DFT results

| Formula | Symmetry | Functional | Result |
|---|---|---|---|
| CsAuSnSe3 | C2/m | r2SCAN+rVV10 | Sn 5p orbital occupancy per atom 2.1; Se 4p orbital occupancy per atom 4.6; mean energy of the filled selenium 4p states measured from the valence band edge -2.15 eV |
| hexagonal TaV₃Te₈ | P6̄m2, hexagonal | r2SCAN+rVV10 | Ta 5d orbital occupancy per atom 4.1; centre of gravity of the occupied Ta 5d states with respect to the Fermi energy -2.45 eV; V 3d orbital occupancy per atom 3.9; centre of gravity of the occupied V 3d states with respect to the Fermi energy -1.76 eV; Te 5s orbital occupancy per atom 1.8; centre of gravity of the occupied Te 5s states with respect to the Fermi energy -11.23 eV |
| tetragonal ScCuAg₂ | I4̄m2, tetragonal | r²SCAN | Sc 3d orbital occupancy per atom 1.9; centre of gravity of the occupied Sc 3d states with respect to the Fermi energy -2.20 eV; Cu 3d orbital occupancy per atom 9.8; centre of gravity of the occupied Cu 3d states with respect to the Fermi energy -2.88 eV; Ag 4d orbital occupancy per atom 9.8; centre of gravity of the occupied Ag 4d states with respect to the Fermi energy -5.34 eV |
| rhombohedral NaInTa(PO₄)₃ | R3c, rhombohedral | r²SCAN | In 5s orbital occupancy per atom 0.4; mean energy of the filled indium 5s states measured from the valence band edge -6.97 eV; In 5p orbital occupancy per atom 0.8; mean energy of the filled indium 5p states measured from the valence band edge -4.90 eV; Ta 5d orbital occupancy per atom 2.3; mean energy of the filled tantalum 5d states measured from the valence band edge -4.90 eV |
| orthorhombic URhSi | Pnma, orthorhombic | r²SCAN | U 6d orbital occupancy per atom 2.8; centre of gravity of the occupied U 6d states with respect to the Fermi energy -2.92 eV; U 5f orbital occupancy per atom 2.9; centre of gravity of the occupied U 5f states with respect to the Fermi energy -0.64 eV; Rh 4d orbital occupancy per atom 8.2; centre of gravity of the occupied Rh 4d states with respect to the Fermi energy -3.23 eV |
| hexagonal Ti₅AlGe₃ | P6₃/mcm, hexagonal | r²SCAN | Ti 3d orbital occupancy per atom 3.0; centre of gravity of the occupied Ti 3d states with respect to the Fermi energy -1.56 eV; Ge 4s orbital occupancy per atom 1.4; centre of gravity of the occupied Ge 4s states with respect to the Fermi energy -9.00 eV; Ge 4p orbital occupancy per atom 3.1; centre of gravity of the occupied Ge 4p states with respect to the Fermi energy -3.06 eV |
| cubic ZrCuAgIn | F4̄3m, cubic | r²SCAN | Zr 4d orbital occupancy per atom 3.3; centre of gravity of the occupied Zr 4d states with respect to the Fermi energy -2.56 eV; Cu 3d orbital occupancy per atom 9.7; centre of gravity of the occupied Cu 3d states with respect to the Fermi energy -3.54 eV; Ag 4d orbital occupancy per atom 9.7; centre of gravity of the occupied Ag 4d states with respect to the Fermi energy -6.05 eV |
| tetragonal ordered Cs₀.₇₅Rb₀.₂₅H | I4/mmm, tetragonal | r2SCAN+rVV10 | Cs 5p orbital occupancy per atom 6.0; mean energy of the filled cesium 5p states measured from the valence band edge -8.38 eV; Rb 4p orbital occupancy per atom 6.0; mean energy of the filled rubidium 4p states measured from the valence band edge -11.01 eV; H 1s orbital occupancy per atom 1.6; mean energy of the filled hydrogen 1s states measured from the valence band edge -0.69 eV |
| orthorhombic BaVTe₃ | Cmc2₁, orthorhombic | r2SCAN+rVV10 | Ba 5p orbital occupancy per atom 6.0; centre of gravity of the occupied Ba 5p states with respect to the Fermi energy -13.97 eV; V 3d orbital occupancy per atom 3.9; centre of gravity of the occupied V 3d states with respect to the Fermi energy -1.75 eV; Te 5s orbital occupancy per atom 1.9; centre of gravity of the occupied Te 5s states with respect to the Fermi energy -10.97 eV |
| orthorhombic La₂Zr₂O₇ | Cmc2₁, orthorhombic | r²SCAN | O 2p orbital occupancy per atom 4.9; mean energy of the filled oxygen 2p states measured from the valence band edge -1.62 eV |
| hexagonal TiNiAl | P6̄2m, hexagonal | r²SCAN | Ti 3d orbital occupancy per atom 2.9; centre of gravity of the occupied Ti 3d states with respect to the Fermi energy -2.11 eV; Ni 3d orbital occupancy per atom 8.8; centre of gravity of the occupied Ni 3d states with respect to the Fermi energy -2.61 eV; Al 3p orbital occupancy per atom 2.6; centre of gravity of the occupied Al 3p states with respect to the Fermi energy -3.33 eV |
| monoclinic Y₆Pt₂C | P2₁/c, monoclinic | r²SCAN | Y 4d orbital occupancy per atom 1.9; centre of gravity of the occupied Y 4d states with respect to the Fermi energy -1.93 eV; Pt 5d orbital occupancy per atom 9.0; centre of gravity of the occupied Pt 5d states with respect to the Fermi energy -3.61 eV; C 2p orbital occupancy per atom 3.4; centre of gravity of the occupied C 2p states with respect to the Fermi energy -2.17 eV |
| cubic CrCu₄Sn | F4̄3m, cubic | r²SCAN | Sn 5p orbital occupancy per atom 3.4; centre of gravity of the occupied Sn 5p states with respect to the Fermi energy -3.79 eV |
| Na2C6O4Br2·4H2O | P-1 | r2SCAN+rVV10 | H 1s orbital occupancy per atom 0.4; mean energy of the filled hydrogen 1s states measured from the valence band edge -7.91 eV; C 2p orbital occupancy per atom 2.2; mean energy of the filled carbon 2p states measured from the valence band edge -5.71 eV; O 2p orbital occupancy per atom 4.8; mean energy of the filled oxygen 2p states measured from the valence band edge -4.43 eV |
| orthorhombic LuPoBr | Pmmn, orthorhombic | r2SCAN+rVV10 | Lu 5d orbital occupancy per atom 1.9; Lu 4f orbital occupancy per atom 14; mean energy of the filled lutetium 4f states measured from the valence band edge -5.74 eV; Po 6p orbital occupancy per atom 4.5; mean energy of the filled polonium 6p states measured from the valence band edge -2.31 eV; Br 4p orbital occupancy per atom 5.3 |
| TaMo2O6 | P42nm | r2SCAN+U | Ta 5d orbital occupancy per atom 2.3; mean energy of the filled tantalum 5d states measured from the valence band edge -5.61 eV; Mo 4d orbital occupancy per atom 3.9; mean energy of the filled molybdenum 4d states measured from the valence band edge -3.53 eV; O 2p orbital occupancy per atom 4.9; mean energy of the filled oxygen 2p states measured from the valence band edge -4.41 eV |
| orthorhombic La₅Rh₄ | Pnma, orthorhombic | r²SCAN | La 5d orbital occupancy per atom 2.1; centre of gravity of the occupied La 5d states with respect to the Fermi energy -2.21 eV; La 4f orbital occupancy per atom 0.2; centre of gravity of the occupied La 4f states with respect to the Fermi energy -1.90 eV; Rh 4d orbital occupancy per atom 8.4; centre of gravity of the occupied Rh 4d states with respect to the Fermi energy -2.35 eV |
| rhombohedral NaSr₃SbO₆ | R3̄c, rhombohedral | r²SCAN | Sb 5s orbital occupancy per atom 0.7; mean energy of the filled antimony 5s states measured from the valence band edge -6.97 eV; Sb 5p orbital occupancy per atom 1.1; mean energy of the filled antimony 5p states measured from the valence band edge -3.70 eV; O 2p orbital occupancy per atom 5.2; mean energy of the filled oxygen 2p states measured from the valence band edge -1.45 eV |
| rhombohedral Ni₂CrTi₃(PO₄)₆ | R3, rhombohedral | r2SCAN+U | Ni 3d orbital occupancy per atom 8.2; mean energy of the filled nickel 3d states measured from the valence band edge -5.48 eV; Cr 3d orbital occupancy per atom 4.0; mean energy of the filled chromium 3d states measured from the valence band edge -4.15 eV; Ti 3d orbital occupancy per atom 2.0; mean energy of the filled titanium 3d states measured from the valence band edge -5.78 eV |
| orthorhombic Tl₅PS₄Br₂ | Amm2, orthorhombic | r2SCAN+rVV10 | Tl 6s orbital occupancy per atom 1.9; mean energy of the filled thallium 6s states measured from the valence band edge -4.27 eV; Tl 6p orbital occupancy per atom 0.9; P 3p orbital occupancy per atom 2.8; S 3p orbital occupancy per atom 4.5; mean energy of the filled sulfur 3p states measured from the valence band edge -2.47 eV |
| cubic Tb₄Rh₇Sb₆ | Im3̄m, cubic | r²SCAN | Sb 5p orbital occupancy per atom 3.4; centre of gravity of the occupied Sb 5p states with respect to the Fermi energy -4.15 eV |
| tetragonal Y₄Ni₃RuSi₄ | P4̄m2, tetragonal | r²SCAN | Si 3p orbital occupancy per atom 3.1; centre of gravity of the occupied Si 3p states with respect to the Fermi energy -3.25 eV |
| monoclinic TlHfSe₂F | P2₁/m, monoclinic | r2SCAN+rVV10 | Se 4p orbital occupancy per atom 4.6; mean energy of the filled selenium 4p states measured from the valence band edge -2.11 eV; F 2p orbital occupancy per atom 5.5; mean energy of the filled fluorine 2p states measured from the valence band edge -5.43 eV |
| Sr9CaSi6 | I4/m | r²SCAN | Si 3p orbital occupancy per atom 4.1; centre of gravity of the occupied Si 3p states with respect to the Fermi energy -1.25 eV |